First-principles data

cubic V4RhPt (F-43m), under biaxial strain of +3.6% in the (001) plane, other dimensions fixed by PET-OMAD-S (machine-learned potential) => E_strained − E_unstrained 45.70 meV atom⁻¹, direction-averaged in-plane stress σ_ip (positive for tension) 14.37 GPa
trigonal Sn3Ge2Si7 (P3m1), ε_biax = +2% in the (11-20) plane by r²SCAN => E_strained − E_unstrained 9.762 meV atom⁻¹, direction-averaged in-plane stress σ_ip (positive for tension) 3.173 GPa